Calculated properties

- RuAl (Pm-3m), in compression along [110], other stresses relaxed: r2SCAN (remark: run without spin, though a magnetic state lies lower at the highest stress; past the first instability in r2SCAN) lateral strain ε_lat normal to the plane containing the load axis and [001] at 12% longitudinal compressive strain 2.6 %, lateral strain ε_lat normal to the plane containing the load axis and [001] at 14% longitudinal compressive strain 3.6 %, lateral strain ε_lat normal to the plane containing the load axis and [001] at 15% longitudinal compressive strain 4.1 %, lateral strain ε_lat normal to the plane containing the load axis and [001] at 16% longitudinal compressive strain 4.8 %